{"formula": "CrRuFeGe", "sg": "R3m", "xc": "optPBE-vdW", "largest local spin magnetic moment μ_spin [Bohr magnetons]": 2.039}
{"formula": "TiBi4", "sg": "C2/c, #15", "case": "(001) face, 6.8 Å slab", "xc": "r²SCAN+SOC", "remark": "doubtful: the cells may differ in a second way, such as a distortion that only some of them made, so their differences needn't come from the stated change", "electronic DOS in a window of about ±0.2 eV centered on the Fermi energy [states/eV per atom]": 0.402}
{"formula": "Sn3PtS3Se5", "sg": "P3m1", "case": "Zr substituting for Pt, 1 in 4", "xc": "r²SCAN+rVV10", "calculated largest spacing between adjacent energy levels near the Fermi level [eV]": 0.798, "calculated energy gap between occupied and unoccupied states [eV]": 0.798}
{"formula": "Rh4Ni3Ge", "sg": "I4/mmm, #139", "case": "(100) face, 3.8 Å slab", "xc": "DFT (PBEsol)", "vacuum work function [eV]": 5.04}
{"formula": "CaAg4Zn2", "sg": "I4/mmm, #139", "case": "(100) face, 10.4 Å slab", "xc": "HISS", "vacuum work function [eV]": 3.91}
{"formula": "Hf4ZnAlN2", "sg": "P-6m2, #187", "case": "(11-20) face, 6.4 Å slab", "xc": "AM05", "remark": "doubtful: it includes the strain energy of another functional's geometry", "γ_surf [J/m²]": 2.23}
{"formula": "In3Te", "sg": "Pnma, #62", "case": "(001) face, 6.5 Å slab", "xc": "BEEF-vdW", "electronic DOS in a window of about ±0.2 eV centered on the Fermi energy [states/eV per atom]": 0.412}
{"formula": "ScV2B6", "sg": "P6/mmm, #191", "case": "(10-10) face, 13.6 Å slab", "xc": "DFT (PBEsol)", "vacuum work function [eV]": 5.44}
{"formula": "Pd6Ge2S", "sg": "P-62m, #189", "case": "(10-10) face, 6.0 Å slab", "xc": "r2SCAN meta-GGA", "electronic DOS in a window of about ±0.2 eV centered on the Fermi energy [states/eV per atom]": 0.405}
{"formula": "NbW3Se4Te4", "sg": "P3m1", "xc": "optB88-vdW", "remark": "doubtful", "electronic DOS in a window of about ±0.4 eV centered on the Fermi energy [states/eV per atom]": 0.270}
{"formula": "FeSeS", "sg": "P213, #198", "case": "(001) face, 11.0 Å slab", "xc": "r2SCAN meta-GGA", "IP [eV]": 5.16}
{"formula": "CrCoNi2S4", "sg": "P-42m, #111", "xc": "r2SCAN meta-GGA", "remark": "doubtful", "electronic DOS in a window of about ±0.4 eV centered on the Fermi energy [states/eV per atom]": 0.503, "near-EF spin polarization [%]": -30.25, "largest local spin magnetic moment μ_spin [Bohr magnetons]": 1.864, "mixing enthalpy with respect to P-43m CrNi3S4 and P-43m CrCo3S4 [meV/atom]": -45.06}
{"formula": "SrCu2Se2", "sg": "P-3m1", "case": "(11-20) surface, 10.3 Å film", "xc": "HISS", "remark": "doubtful: it includes the strain energy of another functional's geometry", "γ_surf [J/m²]": 0.45}
{"formula": "BaSr2AlO4F", "sg": "I4/mcm", "case": "Bi substituting for Sr, 1 in 8", "xc": "r2SCAN meta-GGA", "ΔE_sub [eV]": 6.38}
{"formula": "A15 Nb3Si", "case": "point defect Ta_Nb, substituted fraction x = 1/24", "xc": "optB86b-vdW", "electronic DOS in a window of about ±0.4 eV centered on the Fermi energy [states/eV per atom]": 1.086}
{"formula": "Ca2RuAg3O6", "sg": "C2/m, #12", "case": "point defect Hg_Ag (3-fold site), substituted fraction x = 1/9", "xc": "MACE-MPA-0 (machine-learned potential)", "remark": "not the ground state", "ΔE_sub [eV]": 0.00}
{"formula": "Rb4BeP2", "sg": "R-3m, #166", "xc": "PET-MAD-S 1.6 (machine-learned potential)", "elastic stiffness c44 [GPa]": 4.56, "Poisson's ratio (Hill)": 0.323, "vL (polycrystal) [km/s]": 3.124, "S-wave velocity of the polycrystalline material [km/s]": 1.597, "elastic Debye temperature θD [K]": 161.6}
{"formula": "CsRh2As2", "sg": "I4/mmm", "case": "(100) surface, 8.0 Å film", "xc": "vdW-DF", "remark": "doubtful: it includes the strain energy of another functional's geometry", "γ_surf [J/m²]": 0.76}
{"formula": "Y5N", "sg": "R-3m, #166", "case": "(11-20) face, 6.9 Å slab", "xc": "v2-sregTM", "electronic DOS in a window of about ±0.2 eV centered on the Fermi energy [states/eV per atom]": 1.514}
{"formula": "Mg3ZnW4O16", "sg": "C2, #5", "xc": "HSE06 hybrid DFT", "mixing enthalpy with respect to P2/c ZnWO4 and P2/c MgWO4 [meV/atom]": -0.179}
{"formula": "Mg2Y3Au3Zn", "sg": "Amm2, #38", "case": "(010) face, 6.5 Å slab", "xc": "HSE06 hybrid DFT", "remark": "doubtful: it includes the strain energy of another functional's geometry", "γ_surf [J/m²]": 1.31}
{"formula": "C15 NbCo2", "case": "point defect Ag_Co, substituted fraction x = 1/16", "xc": "r²SCAN-L", "electronic DOS in a window of about ±0.4 eV centered on the Fermi energy [states/eV per atom]": 1.508}
{"formula": "Sc4PtAu2Zn", "sg": "R-3m, #166", "case": "(11-20) face, 9.4 Å slab", "xc": "PET-OMat-S (machine-learned potential)", "γ_surf [J/m²]": 1.07}
{"formula": "CsKAs2F8", "sg": "C2, #5", "xc": "r2SCAN meta-GGA", "atomic volume [A^3/atom]": 18.8}